First-principles data

| Compound | Space group | Case | Method | Remark | Result |
|---|---|---|---|---|---|
| 3C-SiC | F-43m | O–C complex (OC–CSi), 3C polytype, charge +1, C3v symmetry, local vibrational mode: the highest of 2, mostly of atoms other than the defect's C and O, in a phonon gap | RPBE at r2SCAN's lattice | its lab check passed, but had no case like this | harmonic wavenumber 715 cm-1 |
| the reaction SiH2Cl2* → SiHCl2* + H* on Si-terminated tetragonal WSi2(112) precovered with 4.8 CH3 per nm² | - | 1.24 nm² cell | harmonic transition-state theory on r2SCAN+rVV10//rev-vdW-DF2 | the same calculation in rev-vdW-DF2 missed its lab check on clean surfaces' barriers; the surface itself rearranges; the saddle is mainly another motion than the bond's breaking | log10 of the forward rate constant in s⁻¹ (200 °C) 0.7; log10 of the forward rate constant in s⁻¹ (300 °C) 2.6; log10 of the forward rate constant in s⁻¹ (400 °C) 3.9; log10 of the reaction probability per collision from the gas (300 °C, if the layer doesn't block it) -11.1 |
| OH-terminated α-cristobalite SiO2(101) with 4.9 single Si-OH groups per nm² | - | band of the Ru-C stretch of CH bonded to two C and Ru (one mode per cell) at the reacting site before the step O-Ru(C5H5)* + H2O + H2O → O-Ru(OH)* + CpH + H2O (earlier: RuCp2 binds at O-H and loses Cp as CpH), A_cell = 1.6 nm² | r2SCAN+rVV10 | such values missed their lab check in r2SCAN+rVV10; less sure, as it couples to atoms that were held | harmonic wavenumber 457 cm-1; harmonic wavenumber with D in place of H 432 cm-1 |
| monoclinic HfO2 | P21/c | Cu–Mg complex (Cu_{i}–Mg_{Hf}), spin-1/2 center with charge +2 and roughly C1 symmetry | HSE | - | net spin on all the Cu atoms 0.00 electrons; net spin on all the Hf atoms -0.03 electrons; net spin on all the Mg atoms 0.00 electrons; net spin on all the O atoms 1.03 electrons |